Simulation summary

SiOCH model surface of methylated a-SiO₂ (2.8 Si-CH₃/nm², 1.4 OH/nm²), reaction [C7H5O2]* + Ru(tmm)(CO)3 → [C7H5O2]Ru(tmm)(CO)2* + CO (Ru(tmm)(CO)3 = tricarbonyl(trimethylenemethane)ruthenium) at a full inhibitor layer of benzoic acid (bound by PhCOOH + OH* → C7H5O2* + H2O; 0.7 per nm²), surface cell area 1.45 nm²
functional: r²SCAN+rVV10
remark: an unconfirmed saddle; one patch of a glass that a learned potential made; the slab may have a lower form
Bader charge of the reacting O atom at the transition state: -1.23 e
Bader charge of the reacting Ru atom at the transition state: 0.89 e
Bader charge of the reacting C atom at the transition state: 1.17 e